First-principles data

According to DFT (r2SCAN), CaAuPtGe2 (I-4m2, tetragonal) has a volume per atom of 20 Å3/atom.